Relaxed structures from a DFT study of interstitial O near the interface of amorphous HfO2 on amorphous Al2O3

They can include metastable forms and reference structures, such as a clean host or a free molecule. Learned potentials proposed many of the starting structures, and made any amorphous part.

A periodic cell (Al104Hf80O317, charge +1, net moment 1 μB), relaxed in HSE06:
501
Lattice="11 11 0 -11 11 0 0 0 23.3476" pbc="T T T"
Al -3.217 5.736 0.004
Al 3.289 7.237 0.019
Hf 1.287 20.571 0.037
O 0.772 4.563 0.133
O 0.769 15.603 0.12
Hf 0.027 6.598 0.239
Hf 0.018 17.614 0.209
Hf 1.176 9.566 0.337
O -8.573 11.287 0.272
Hf -6.206 13.331 0.415
Hf 4.711 13.314 0.439
O -1.314 3.053 0.505
O 3.755 5.542 0.536
O 2.401 11.226 0.521
O -1.297 14.12 0.523
O 3.909 16.471 0.478
O -3.944 7.248 0.625
O 6.912 7.207 0.662
Hf 8.172 12.811 0.797
Hf -2.791 12.85 0.79
Hf -6.52 10.092 0.966
Hf 4.451 10.059 0.994
O -1.043 8.213 1.146
Hf 7.935 8.905 1.093
Hf -3.003 8.953 1.082
O -1.242 19.031 1.148
O 1.688 7.665 1.157
O -6.653 7.887 1.335
O 4.35 7.901 1.362
O 8.519 10.923 1.439
O 1.28 18.992 1.395
O -2.454 10.977 1.459
O 1.149 2.12 1.61
O -3.517 4.988 1.613
O -3.46 15.983 1.595
O 0.974 12.983 1.674
O 6.22 9.848 1.843
Hf -5.584 5.763 1.911
Hf 5.324 5.904 1.853
O -4.762 9.839 1.853
O -6.6 12.111 1.943
O -5.913 14.776 1.942
O -0.824 5.658 2.01
O -10.348 10.569 1.975
O 4.383 12.158 1.996
O 5.09 14.743 1.98
Hf 0.067 3.839 2.145
O -0.622 16.78 2.105
Hf 0.098 14.812 2.161
O 0.779 9.929 2.308
O -7.943 9.973 2.415
O 7.078 12.739 2.622
O -3.969 12.774 2.553
O 3.326 9.979 2.654
Hf -8.585 11.935 2.724
Hf 2.341 11.796 2.772
O -0.115 21.076 2.881
O 1.704 15.326 3.045
Hf -0.379 18.851 3.046
Hf 2.923 18.969 3.021
O 1.606 4.456 3.105
Hf 2.842 8.028 3.082
Hf -0.397 8.417 3.127
O 8.309 8.937 3.159
O -2.6 9.056 3.161
O 3.843 6.303 3.299
O 3.945 17.266 3.308
Hf -2.561 5.258 3.381
Hf 7.35 10.845 3.379
Hf -3.626 10.928 3.392
Hf -2.662 16.204 3.383
O -1.446 3.468 3.513
O -4.387 6.459 3.516
O -1.442 14.506 3.537
O -4.454 17.413 3.538
O 1.109 7.274 3.704
Hf 5.323 13.631 3.702
Hf -5.638 13.701 3.681
O 1.347 17.987 3.731
O -7.457 12.898 4.127
O -1.596 6.986 4.172
O 3.508 12.83 4.159
O -1.645 17.833 4.221
O -3.895 3.932 4.337
O -9.678 11.827 4.403
O -3.905 14.918 4.364
O 8.958 11.467 4.468
O -2.009 11.582 4.464
O 1.265 11.895 4.458
Hf 2.632 5.157 4.633
O 4.524 15.238 4.615
O -6.454 15.283 4.614
Hf 2.587 16.19 4.61
Hf -3.528 7.939 4.747
Hf 7.417 7.907 4.762
O -7.675 8.688 4.779
O 6.33 9.726 4.764
O -4.601 9.768 4.777
O -0.174 19.884 4.909
O 3.221 8.533 4.956
O -0.271 9.192 4.975
Hf 8.434 13.437 5.016
O -4.499 12.529 5.104
Hf -2.563 13.494 5.099
O 6.471 12.52 5.152
Hf 10.797 10.913 5.341
Hf -0.213 11.12 5.501
O 1.934 3.501 5.58
Hf -5.285 5.555 5.641
O 1.911 14.533 5.595
O -3.24 6.018 5.724
Hf -5.313 16.56 5.747
O -3.295 17.017 5.804
O -5.223 7.59 5.876
O 5.739 7.58 5.919
O 1.336 6.06 6.041
Hf -6.335 9.292 6.031
Hf 4.624 9.284 6.047
O -0.71 1.947 6.095
O -0.918 5.066 6.084
Hf -0.465 7.181 6.054
O -6.807 11.282 6.069
O 4.179 11.263 6.116
Hf -8.396 12.592 6.083
Hf 2.646 12.649 6.12
O 1.303 17.027 6.101
O -2.413 8.575 6.247
O -0.723 13.085 6.21
O -0.967 16.071 6.187
Hf -0.492 18.167 6.156
O -2.418 19.58 6.202
O 3.798 16.927 6.414
O 3.794 5.87 6.506
O -9.591 10.939 6.743
O 1.414 11.028 6.836
O -2.845 3.129 6.864
O -2.916 14.166 6.94
Hf 0.658 4.131 7.008
O -6.621 13.831 7.011
O 4.364 13.795 7.018
Hf 0.637 15.12 7.044
Hf -5.354 12.247 7.205
Hf 5.676 12.215 7.204
O 0.899 8.221 7.3
O 9.93 10.543 7.326
Hf -2.549 5.067 7.446
O -1.106 10.629 7.415
O 0.914 19.166 7.357
O -4.714 4.971 7.496
O -3.274 11.82 7.505
O 7.762 11.782 7.517
Hf -2.587 16.096 7.538
Hf -3.08 9.831 7.572
Hf 7.941 9.801 7.585
O -4.732 16.012 7.611
Hf 2.515 6.972 7.677
O -5.123 10.117 7.69
O 5.895 10.101 7.698
Hf 2.55 17.925 7.693
O 1.591 2.371 7.805
O -1.379 6.873 7.835
O -7.315 8.691 7.81
O 3.689 8.689 7.856
O 1.611 13.42 7.852
O -1.464 17.939 7.901
Hf -1.513 1.748 8.016
Hf -1.583 12.79 8.123
Hf 0.658 20.928 8.345
O -0.906 3.77 8.372
O 1.522 5.305 8.39
Hf 0.634 9.943 8.372
O 1.501 16.311 8.439
O -0.937 14.788 8.454
O -7.129 11.775 8.644
Hf 4.916 15.006 8.645
O 3.883 11.774 8.706
Hf -6.128 15.011 8.68
O 6.027 13.326 8.94
O -5.006 13.332 8.963
O 0.001 0.762 9.337
O 4.135 16.875 9.291
O 4.115 5.882 9.355
O -2.628 9.211 9.351
O 8.405 9.244 9.389
Hf -6.716 9.913 9.41
Hf 4.282 9.904 9.44
O -0.013 11.806 9.386
O -2.611 5.44 9.498
Hf -8.774 12.64 9.605
Hf 2.223 12.642 9.634
O -2.613 16.467 9.582
O 3.156 3.501 9.689
O -8.863 10.328 9.729
O 3.206 14.493 9.686
Hf -1.581 7.303 9.839
O 2.115 10.328 9.753
O 2.155 7.292 9.886
O -0.039 8.688 9.909
Hf -1.563 18.328 9.902
O 2.267 18.285 9.939
O 0.013 19.665 9.918
O -2.079 2.147 9.95
O -5.22 8.441 10.004
O 5.799 8.441 10.033
O -2.134 13.168 10.026
Hf 2.17 5.241 10.298
Hf 2.216 16.198 10.31
O -5.151 10.921 10.426
Hf -1.421 4.021 10.495
O 5.836 10.919 10.462
O 0.764 3.798 10.554
O 0.8 14.785 10.587
Hf -1.408 15.049 10.554
O -5.394 14.958 10.824
O 5.625 14.965 10.781
Hf -6.473 7.13 10.862
Hf 4.573 7.107 10.899
Hf -5.387 12.861 10.906
Hf 5.586 12.87 10.885
O -0.489 6.041 10.998
O -0.48 17.036 11.04
Hf -3.751 9.583 11.06
Hf 7.252 9.597 11.08
O 3.616 8.904 11.215
O -7.364 8.951 11.229
O -7.281 12.478 11.235
Hf -0.809 0.835 11.274
Hf 1.5 8.862 11.332
Hf -0.807 11.838 11.319
O 3.702 12.497 11.266
Hf 1.526 19.88 11.349
O -2.641 7.839 11.47
O -2.623 18.865 11.517
O 1.285 1.446 11.559
O 1.281 12.441 11.604
O -2.757 11.254 11.775
O 8.249 11.271 11.762
O -2.753 4.417 12.03
Al -4.483 4.734 12.046
O 3.193 5.965 12.005
O -4.867 6.473 12.012
O 6.159 6.463 12.041
O 3.218 16.938 12.017
O -0.842 2.683 12.099
O -0.009 10.104 12.11
O -0.829 13.696 12.137
O -2.752 15.413 12.076
Al -4.481 15.715 12.084
O -0.006 21.111 12.099
Al 0.858 3.167 12.216
Al 0.876 14.166 12.251
Al -8.261 12.206 12.718
Al 2.737 12.204 12.75
O -4.518 13.07 12.721
O 6.47 13.067 12.694
Al -0.272 6.256 12.756
O 1.096 7.433 12.819
Al -0.251 17.262 12.792
O 1.119 18.439 12.829
Al -3.525 7.305 12.957
O -4.164 9.07 12.987
O 6.829 9.073 13.005
Al -3.51 18.31 12.99
O 0.628 4.762 13.097
O 0.645 15.766 13.125
O -8.871 10.468 13.227
O 2.131 10.461 13.237
Al -2.877 12.312 13.342
Al 8.125 12.318 13.321
O 2.223 2.896 13.351
O 2.244 13.905 13.378
O -1.946 6.32 13.553
Al 2.719 6.612 13.624
O -6.743 11.642 13.632
O 4.257 11.636 13.646
O -1.932 17.32 13.581
Al 2.737 17.604 13.629
O -1.171 11.723 13.68
O 9.827 11.725 13.672
O -4.426 4.575 13.84
Al -10.666 10.666 13.869
Al 0.346 10.662 13.875
O -4.425 15.565 13.876
Al -2.637 4.526 13.958
O -7.466 8.196 13.995
O 3.529 8.191 13.998
Al -2.633 15.525 13.992
Al -5.368 12.528 14.207
Al 5.633 12.536 14.191
O -2.37 2.796 14.284
Al -7.418 10.024 14.262
Al 3.579 10.019 14.271
O -2.367 13.791 14.311
O 4.362 5.85 14.475
O -3.979 11.447 14.53
O 7.022 11.458 14.52
O 4.367 16.857 14.48
Al 1.507 4.085 14.666
O -4.257 7.298 14.727
O 6.743 7.288 14.742
Al -4.167 9.678 14.656
Al 6.821 9.694 14.667
Al 1.517 15.092 14.689
O 0.858 1.192 14.895
Al -0.783 2.104 14.906
O 0.867 12.203 14.886
Al -0.773 13.113 14.912
Al -6.116 7.523 15.007
Al 4.88 7.515 15.013
O 1.935 5.835 15.064
Al -5.636 15.59 15.133
Al 5.382 15.598 15.118
O 1.944 16.844 15.082
O -0.181 9.633 15.212
O -0.191 20.628 15.205
O -0.174 3.798 15.342
O -5.826 9.495 15.292
O 5.164 9.492 15.292
O -5.777 13.771 15.414
O 5.23 13.784 15.396
O -0.168 14.81 15.366
O -2.771 9.159 15.608
O 8.213 9.162 15.62
O -2.582 5.189 15.783
O -7.901 10.843 15.779
O 3.083 10.841 15.78
O -2.577 16.189 15.809
Al -2.787 7.279 15.852
Al -2.803 18.288 15.884
O 2.399 3.204 15.976
Al -8.811 12.36 16.03
Al 2.185 12.362 16.041
O 2.402 14.209 15.997
O -1.02 7.066 16.187
O -1.031 18.073 16.214
Al -1.677 10.409 16.336
Al 9.308 10.408 16.343
O -1.334 12.206 16.32
O 9.636 12.203 16.312
Al -0.759 5.174 16.424
Al 0.042 8.446 16.498
Al -0.753 16.187 16.452
Al 0.039 19.453 16.498
O -6.703 7.335 16.67
O 4.286 7.321 16.672
Al 2.271 6.264 16.797
Al 2.279 17.272 16.81
O -5.167 15.873 16.876
O 5.845 15.886 16.864
Al -6.653 10.317 17.005
Al 4.325 10.325 17.007
O 1.615 7.927 17.144
O 1.617 18.938 17.146
Al -5.484 13.392 17.186
Al 5.51 13.395 17.169
Al -3.371 4.674 17.327
O 0.717 5.51 17.343
Al -3.389 15.673 17.329
O -5.665 11.711 17.405
O 5.325 11.716 17.384
O -3.742 13.855 17.38
O 7.248 13.857 17.373
O 0.724 16.536 17.379
O -3.631 7.148 17.452
O -3.668 18.15 17.47
O -0.654 9.697 17.626
O -2.985 10.991 17.573
O 8.001 10.98 17.594
Al -2.467 12.661 17.553
Al 8.51 12.655 17.553
O -0.657 20.704 17.625
O -8.526 12.571 17.742
Al 2.52 3.409 17.769
Al -5.372 7.613 17.773
Al 5.591 7.619 17.799
O 2.469 12.566 17.751
Al 2.536 14.4 17.787
O -1.424 4.388 17.932
O 3.18 5.175 17.883
O 3.179 16.19 17.91
O -5.49 9.323 18.017
O 5.482 9.331 18.005
O -1.39 15.394 17.958
O -8.047 10.098 18.201
O 2.936 10.099 18.199
Al 4.884 4.983 18.44
O -6.601 14.17 18.416
O 4.397 14.175 18.394
Al 4.891 15.982 18.427
Al -4.159 10.299 18.643
Al 2.1 8.681 18.67
Al 6.807 10.295 18.652
Al 2.104 19.689 18.667
O 1.155 3.568 18.941
Al 0.14 5.08 19.023
O 1.173 14.568 18.967
Al 0.158 16.057 19.045
O -1.856 2.044 19.123
O -3.384 5.139 19.074
O -5.663 6.582 19.133
O -1.83 13.053 19.122
O -3.381 16.137 19.062
O 5.292 6.584 19.163
Al -2.961 7 19.221
Al -0.312 10.393 19.224
Al -8.324 11.546 19.239
Al -0.329 21.405 19.225
Al 2.673 11.536 19.252
Al -3.02 17.988 19.25
O -3.326 8.901 19.43
O -1.243 6.868 19.466
O 7.58 8.876 19.458
O -1.298 17.924 19.499
Al -2.183 3.836 19.573
O -10.159 11.657 19.556
O 0.849 11.653 19.567
Al -2.173 14.848 19.566
O 0.67 9.005 19.669
O 0.674 20.017 19.664
O 3.05 7.96 19.932
O 3.041 18.942 19.937
O 1.119 6.275 19.96
O -4.277 11.463 20.063
O 6.669 11.453 20.071
O 1.086 17.26 20.057
Al 0.982 2.337 20.185
Al 0.992 13.325 20.204
O 5.335 15.446 20.247
O -8.262 13.025 20.293
O 2.745 13.033 20.29
O -5.643 15.45 20.255
Al 0.003 7.572 20.445
O -1.555 10.777 20.388
O 9.392 10.755 20.36
Al -7.033 14.245 20.394
Al 3.955 14.261 20.417
Al -0.022 18.594 20.425
O -0.741 4.22 20.548
O -7.198 10.695 20.506
O 3.756 10.689 20.537
Al -2.712 12.289 20.51
Al 8.244 12.273 20.502
O -0.749 15.255 20.56
Al 2.693 6.363 20.766
O -3.158 14.043 20.819
O 7.821 14.026 20.824
Al 2.683 17.36 20.809
Al -5.181 6.086 20.891
O -3.689 7.035 20.94
Al 5.7 6.113 20.973
Al -6.961 8.945 21.036
O -3.763 18 20.98
O 2.998 4.598 21.106
Al -3.716 8.769 21.137
Al 3.955 8.935 21.132
Al 7.189 8.738 21.159
Al -5.684 11.344 21.226
O 2.971 15.602 21.171
Al 5.268 11.333 21.251
O -5.302 9.42 21.447
O -5.923 13.277 21.424
O 5.63 9.418 21.513
O 5.047 13.29 21.451
O -6.57 6.992 21.62
Al -4.596 14.521 21.594
Al 6.4 14.495 21.638
O 4.316 7.018 21.709
O 0.53 2.463 21.915
O 0.497 13.46 21.92
Al -1.469 10.63 22.132
Al 9.43 10.573 22.108
O 0.101 19.124 22.135
O 0.021 8.112 22.154
O -4.525 5.117 22.335
O -2.496 12.044 22.293
O 8.423 11.995 22.287
Al -0.618 3.895 22.361
O 1.941 6.42 22.415
O -2.651 9.338 22.436
O 8.298 9.26 22.426
Al -0.612 14.907 22.356
O -4.611 16.108 22.386
O 2.063 17.507 22.569
O -1.559 5.545 22.734
O -7.78 8.979 22.707
O 3.1 9.024 22.774
O -1.579 16.58 22.764
O -0.017 21.838 22.763
Al 2.534 4.676 22.881
O 0.055 10.986 22.876
Al 2.546 15.632 22.945
O -5.754 11.412 23.01
O 5.163 11.424 23.032
Al 1.543 1.789 23.231
O -8.038 13.946 23.196
Al 3.629 18.163 23.218
Al 1.359 12.623 23.292
O -4.311 13.764 23.262
O 6.64 13.754 23.307
O 2.838 13.872 23.272
Al -3.267 16.756 23.342

A periodic cell (Al104Hf80O317), relaxed in HSE06:
501
Lattice="11 11 0 -11 11 0 0 0 23.3476" pbc="T T T"
Al -3.255 5.705 0.024
Al 3.309 7.324 0.014
Al -3.287 16.726 0.003
O 0.786 4.623 0.098
O 0.781 15.651 0.117
Hf -0.025 6.662 0.17
Hf -0.023 17.697 0.161
O -8.508 11.518 0.266
Hf -9.589 9.822 0.384
O 2.445 11.457 0.434
Hf -6.181 13.323 0.425
O -1.24 3.021 0.549
Hf 1.322 9.778 0.528
Hf 4.799 13.321 0.453
O 3.856 16.597 0.538
O 3.74 5.638 0.564
O -3.983 7.232 0.647
O -1.255 14.079 0.565
O 6.942 7.215 0.658
Hf -2.763 12.819 0.781
Hf 8.24 12.788 0.795
Hf -6.423 10.114 0.995
Hf 4.543 10.087 0.99
O 1.655 7.79 1.129
Hf -3.001 8.935 1.121
Hf 7.966 8.913 1.135
O -1.096 8.174 1.183
O -1.193 19.113 1.189
O -6.611 7.934 1.367
O 4.387 7.934 1.382
O 1.322 18.978 1.381
O 8.523 10.916 1.466
O -2.462 10.958 1.468
O 1.274 2.281 1.624
O -3.547 4.991 1.64
O -3.515 15.984 1.611
O 1.081 13.115 1.7
Hf -5.584 5.842 1.916
Hf 5.349 5.918 1.862
O 6.24 9.831 1.936
O -5.924 14.78 1.93
O -0.871 5.664 2.013
O -4.736 9.825 1.957
O -6.554 12.09 1.961
O 4.447 12.13 2
O 5.099 14.768 1.957
O -10.427 10.815 2.063
O -0.714 16.794 2.124
Hf 0.077 3.907 2.167
O -8.033 9.983 2.229
Hf 0.085 14.901 2.179
O 3.104 9.994 2.387
O 0.606 10.117 2.369
O -3.937 12.788 2.548
O 7.117 12.766 2.607
Hf -8.603 11.974 2.712
Hf 2.387 11.915 2.792
Hf 2.914 19.017 3.014
O 1.594 4.566 3.14
Hf 2.88 8.032 3.051
Hf -0.391 8.478 3.133
O 1.694 15.403 3.07
Hf -0.341 18.954 3.095
O 8.361 8.975 3.206
O -2.571 9.089 3.206
O 0.289 20.979 3.172
O 3.886 6.324 3.329
O 3.955 17.328 3.337
Hf -2.543 5.291 3.373
Hf 7.399 10.887 3.419
Hf -3.586 10.964 3.437
Hf -2.623 16.251 3.363
O -1.416 3.508 3.536
O -4.365 6.506 3.526
O -4.411 17.455 3.538
O -1.418 14.536 3.554
O 1.145 7.359 3.7
Hf -5.602 13.718 3.681
Hf 5.399 13.696 3.703
O 1.366 18.038 3.783
O -7.404 12.906 4.128
O -1.567 7.014 4.185
O 3.578 12.878 4.159
O -3.872 3.956 4.345
O -1.623 17.869 4.251
O -9.645 11.984 4.434
O -3.872 14.951 4.366
O 9.026 11.513 4.46
O -1.956 11.634 4.468
O 1.332 11.95 4.487
O -6.418 15.296 4.624
O 4.555 15.286 4.607
Hf 2.603 16.233 4.623
Hf 2.67 5.175 4.66
O -7.607 8.867 4.688
Hf 7.456 7.928 4.788
Hf -3.495 7.964 4.772
O 3.32 8.754 4.814
O 6.419 9.776 4.847
O -4.516 9.817 4.876
O -0.254 9.216 5.008
Hf 8.496 13.475 5.03
O -0.213 19.853 5.046
O 6.527 12.536 5.13
O -4.453 12.55 5.095
Hf -2.526 13.545 5.106
Hf 10.873 10.888 5.25
Hf -0.168 11.147 5.498
O 1.985 3.53 5.603
O 1.956 14.553 5.608
Hf -5.27 5.593 5.651
O -3.227 6.044 5.741
Hf -5.286 16.578 5.753
O -3.28 17.036 5.836
O -5.212 7.622 5.875
O 5.738 7.597 5.887
O 1.351 6.08 6.044
Hf -6.311 9.327 6.047
O -0.671 2.013 6.109
O -0.908 5.077 6.083
Hf -0.448 7.199 6.062
Hf 4.675 9.322 6.061
O -6.769 11.318 6.096
O 4.227 11.305 6.127
Hf -8.376 12.606 6.071
Hf 2.689 12.678 6.14
O 1.302 17.014 6.124
O -0.683 13.115 6.231
O -0.974 16.032 6.181
Hf -0.489 18.141 6.177
O -2.372 8.558 6.285
O -2.433 19.533 6.293
O 3.805 16.983 6.405
O 3.809 5.929 6.49
O -9.557 10.92 6.705
O 1.445 11.042 6.845
O -2.841 3.153 6.873
Hf 0.66 4.129 6.996
O 4.406 13.826 7.021
O -6.578 13.865 7.029
O -2.914 14.164 6.961
Hf 0.645 15.112 7.039
Hf 5.726 12.249 7.197
Hf -5.323 12.277 7.219
O 0.93 8.233 7.309
O 9.949 10.567 7.308
O -1.086 10.649 7.404
O 0.936 19.152 7.386
O -4.707 5.003 7.508
Hf -2.535 5.082 7.453
O -3.256 11.827 7.519
O 7.793 11.813 7.5
Hf -3.07 9.842 7.567
Hf 7.969 9.831 7.597
O -4.726 16.035 7.627
Hf -2.582 16.094 7.557
Hf 2.528 6.97 7.704
O -5.113 10.137 7.721
O 5.914 10.143 7.73
Hf 2.557 17.926 7.722
O 1.604 2.365 7.805
O -7.308 8.705 7.803
O 3.703 8.706 7.84
O -1.338 6.865 7.852
O 1.64 13.428 7.86
O -1.418 17.89 7.936
Hf -1.47 1.75 8.003
Hf -1.566 12.793 8.128
Hf 0.67 20.936 8.312
O -0.892 3.784 8.378
O 1.529 5.3 8.393
Hf 0.648 9.956 8.37
O -0.926 14.791 8.469
O 1.516 16.298 8.451
O -7.106 11.8 8.671
O 3.896 11.803 8.729
Hf -6.106 15.018 8.701
Hf 4.943 15.019 8.66
O 6.054 13.334 8.949
O -4.977 13.34 8.985
O 0.016 0.763 9.335
O 4.112 5.892 9.343
O -2.619 9.217 9.346
O 4.143 16.883 9.291
O 8.419 9.251 9.399
Hf -6.709 9.927 9.41
Hf 4.291 9.923 9.435
O 0 11.813 9.392
O -2.604 5.448 9.505
Hf -8.773 12.646 9.611
O -2.618 16.462 9.602
O 3.167 3.506 9.699
O -8.856 10.334 9.715
Hf 2.225 12.653 9.651
O 3.232 14.494 9.698
Hf -1.561 7.308 9.841
O 2.126 10.338 9.753
O -2.056 2.145 9.944
O 2.176 7.296 9.901
O -0.022 8.694 9.908
Hf -1.546 18.331 9.912
O 0.023 19.669 9.912
O -5.216 8.445 10.005
O 5.8 8.446 10.027
O -2.116 13.163 10.035
O 2.281 18.282 9.953
Hf 2.166 5.233 10.303
Hf 2.226 16.186 10.318
O 0.774 3.775 10.548
Hf -1.414 4.016 10.488
O -5.155 10.921 10.452
O 5.831 10.921 10.485
O 0.822 14.759 10.587
Hf -1.402 15.049 10.557
O -5.404 14.962 10.834
O 5.63 14.97 10.781
Hf -6.477 7.143 10.864
Hf 4.56 7.12 10.891
Hf -5.402 12.86 10.917
Hf 5.569 12.871 10.884
O -0.463 6.035 10.987
O -0.466 17.025 11.039
Hf -3.746 9.581 11.057
Hf 7.252 9.593 11.081
O 3.622 8.919 11.219
O -7.362 8.963 11.229
Hf -0.812 0.837 11.267
Hf 1.507 8.875 11.342
Hf -0.81 11.844 11.325
O -7.292 12.479 11.255
O 3.691 12.498 11.291
Hf 1.525 19.889 11.344
O -2.626 7.842 11.471
O -2.616 18.865 11.524
O 1.277 1.435 11.567
O 1.273 12.429 11.624
O -2.759 11.254 11.774
O 8.245 11.272 11.755
O -2.753 4.409 12.019
Al -4.477 4.746 12.036
O 3.201 5.958 12.006
O -4.86 6.483 12.004
O 6.155 6.474 12.032
O 3.23 16.931 12.021
O -0.842 2.684 12.103
O -0.019 10.099 12.11
O -0.825 13.703 12.148
O -2.758 15.401 12.071
Al -4.482 15.729 12.075
O -0.017 21.106 12.092
Al 0.859 3.159 12.216
Al 0.879 14.161 12.258
Al -0.262 6.251 12.748
Al -8.273 12.195 12.73
O -4.536 13.054 12.729
O 6.45 13.05 12.693
O 1.101 7.433 12.817
Al 2.726 12.193 12.769
Al -0.244 17.257 12.792
O 1.121 18.438 12.824
Al -3.518 7.305 12.954
O -4.157 9.069 12.986
O 6.829 9.072 13.007
Al -3.511 18.309 12.99
O 0.643 4.761 13.081
O 0.661 15.766 13.117
O 2.121 10.441 13.235
O -8.882 10.453 13.218
Al -2.894 12.299 13.343
Al 8.109 12.307 13.314
O 2.217 2.885 13.356
O 2.241 13.895 13.391
O -1.939 6.306 13.539
Al 2.724 6.603 13.624
O -1.929 17.306 13.572
Al 2.737 17.595 13.628
O -6.766 11.634 13.66
O 4.234 11.626 13.678
O -1.18 11.716 13.675
O 9.814 11.715 13.665
O -4.425 4.583 13.824
Al -2.637 4.515 13.939
Al 0.335 10.65 13.874
O -4.428 15.574 13.863
Al 0.322 21.654 13.861
O -7.474 8.188 13.995
O 3.525 8.184 14.002
Al -2.638 15.512 13.977
Al -5.383 12.516 14.22
Al 5.619 12.525 14.199
O -2.387 2.784 14.275
Al -7.437 10.009 14.268
Al 3.563 10.004 14.285
O -2.385 13.778 14.308
O 4.358 5.856 14.482
O -3.989 11.436 14.533
O 7.014 11.45 14.518
O 4.366 16.862 14.482
Al 1.503 4.069 14.664
O -4.26 7.293 14.72
O 6.74 7.28 14.738
Al -4.176 9.669 14.658
Al 6.814 9.69 14.669
Al 1.516 15.075 14.693
O 0.846 1.176 14.891
Al -0.798 2.09 14.895
O 0.857 12.183 14.891
Al -0.787 13.097 14.906
Al -6.12 7.525 15.013
Al 4.88 7.519 15.021
O 1.931 5.821 15.056
Al -5.634 15.595 15.123
Al 5.384 15.602 15.103
O 1.944 16.828 15.077
O -0.197 9.616 15.204
O -0.201 20.61 15.191
O -0.19 3.786 15.308
O -5.835 9.484 15.289
O 5.16 9.482 15.298
O -0.182 14.793 15.336
O -5.792 13.79 15.389
O 5.217 13.803 15.367
O -2.782 9.147 15.611
O 8.207 9.151 15.617
O -2.6 5.177 15.768
O -7.95 10.793 15.788
O 3.038 10.79 15.798
O -2.593 16.174 15.797
Al -2.806 7.269 15.86
Al -2.814 18.275 15.885
O 2.38 3.18 15.978
Al -8.828 12.332 16.039
O 2.385 14.183 16.007
Al 2.17 12.332 16.059
O -1.037 7.052 16.173
O -1.041 18.057 16.196
Al -1.684 10.392 16.334
Al 9.306 10.393 16.332
O -1.358 12.187 16.313
O 9.617 12.188 16.302
Al -0.786 5.15 16.399
Al -0.778 16.158 16.429
Al 0.029 8.43 16.491
Al 0.032 19.436 16.486
O -6.7 7.345 16.677
O 4.298 7.343 16.683
Al 2.237 6.24 16.793
Al 2.248 17.246 16.808
O -5.167 15.851 16.871
O 5.838 15.857 16.858
Al -6.672 10.307 17.009
Al 4.318 10.314 17.019
O 1.601 7.909 17.143
Al 5.481 13.41 17.142
O 1.604 18.914 17.145
Al -5.514 13.403 17.163
Al -3.374 4.611 17.302
O 0.693 5.475 17.309
O -5.728 11.732 17.312
O 5.263 11.742 17.287
Al -3.384 15.609 17.312
O 0.7 16.491 17.345
O -3.663 7.142 17.449
O -3.763 13.813 17.363
O 7.231 13.816 17.354
O -3.681 18.148 17.468
O -0.649 9.693 17.622
O 7.999 10.948 17.596
O -2.994 10.955 17.581
Al -2.487 12.629 17.555
Al 8.497 12.625 17.555
O -0.651 20.697 17.611
O -8.544 12.555 17.749
Al 2.514 3.393 17.77
Al -5.39 7.623 17.792
Al 5.591 7.632 17.814
O 2.442 12.553 17.772
Al 2.522 14.388 17.797
O -1.449 4.313 17.886
O 3.173 5.169 17.862
O -1.425 15.315 17.915
O 3.171 16.18 17.895
O -5.482 9.34 18.034
O 5.509 9.351 18.043
O -8.058 10.089 18.222
O 2.928 10.095 18.224
Al 4.878 4.978 18.432
O -6.616 14.17 18.414
O 4.384 14.171 18.4
Al 4.884 15.973 18.423
Al 2.08 8.675 18.669
Al -4.108 10.23 18.687
Al 6.887 10.224 18.708
Al 2.086 19.676 18.668
O 1.136 3.553 18.924
O -3.405 5.081 19.04
Al 0.113 5.058 18.986
O 1.15 14.557 18.966
Al 0.12 16.049 19.016
O -3.402 16.08 19.04
O -1.852 2.015 19.12
O -5.683 6.574 19.145
O -1.84 13.017 19.122
O 5.289 6.577 19.166
Al -2.992 6.92 19.197
Al -0.313 10.377 19.234
Al -3.02 17.91 19.223
Al -0.32 21.38 19.223
O -1.255 6.728 19.289
Al -8.332 11.549 19.257
Al 2.668 11.543 19.278
O -1.277 17.739 19.318
O -3.311 8.823 19.455
O 7.653 8.805 19.483
Al -2.186 3.803 19.557
O -10.165 11.644 19.574
O 0.839 11.642 19.608
Al -2.179 14.807 19.561
O 0.631 19.958 19.642
O 0.631 8.956 19.659
O 1.13 6.259 19.889
O 3.049 7.992 19.935
O -7.968 7.977 19.955
O 1.11 17.242 19.974
O -4.272 11.445 20.053
O 6.708 11.443 20.07
Al 0.961 2.338 20.187
Al 0.97 13.333 20.225
Al -0.081 7.479 20.314
O 9.379 10.71 20.332
O -8.28 13.05 20.3
O 2.729 13.055 20.317
O -5.647 15.441 20.26
O 5.336 15.439 20.254
Al -0.091 18.496 20.311
O -1.602 10.721 20.354
Al -7.051 14.265 20.424
O -0.745 4.201 20.535
O -7.207 10.728 20.523
O 3.783 10.72 20.539
Al -2.707 12.26 20.517
Al 8.285 12.251 20.52
Al 3.941 14.281 20.453
O -0.75 15.205 20.561
Al 2.672 6.41 20.745
O -3.168 14.014 20.821
O 7.831 14.004 20.827
Al 2.658 17.404 20.801
Al -5.241 6.082 20.927
O -3.698 6.956 20.939
Al 5.681 6.102 20.982
O -3.741 17.934 20.973
O 2.996 4.662 21.097
Al -7.001 8.985 21.071
Al 3.974 8.962 21.126
Al -3.751 8.689 21.154
Al 7.213 8.672 21.182
Al -5.671 11.341 21.218
Al 5.31 11.329 21.24
O 2.982 15.66 21.183
O -5.316 9.408 21.401
O 5.664 9.41 21.447
O -5.93 13.268 21.429
O 5.05 13.293 21.47
Al -4.6 14.51 21.596
Al 6.41 14.493 21.628
O -6.59 7.04 21.655
O 4.332 7.058 21.709
O 0.539 2.48 21.93
O -0.35 7.817 21.98
O 0.533 13.472 21.97
O -0.301 18.85 21.978
Al -1.515 10.511 22.095
Al 9.473 10.478 22.074
O -2.44 12.006 22.288
O 8.556 11.975 22.291
Al -0.627 3.906 22.375
O -4.599 5.099 22.378
O 1.948 6.536 22.397
Al -0.624 14.923 22.389
O -4.656 16.093 22.409
O -2.753 9.309 22.466
O 8.25 9.271 22.462
O 2.032 17.603 22.532
O 0.06 21.574 22.655
O -1.62 5.447 22.773
O -7.762 9.069 22.777
O 3.193 9.112 22.799
O 0.023 10.637 22.788
O -1.62 16.485 22.808
Al 2.553 4.794 22.878
O -5.673 11.396 23.008
O 5.281 11.415 23.026
Al 2.56 15.767 22.959
Al 1.639 2.014 23.242
O 3.056 3.092 23.163
Al 3.584 18.267 23.25
Al 1.558 12.926 23.327
O -4.29 13.747 23.261
O 6.711 13.738 23.293
O 2.97 14.043 23.286
